DFT results

FeNi<sub>2</sub>GaN [P4/mmm, tetragonal] by PET-OMat-S (machine-learned potential) -> ΔE<sub>mix</sub> vs. Pm-3m Fe<sub>3</sub>GaN and Pm-3m Ni<sub>3</sub>GaN -31.53 meV per atom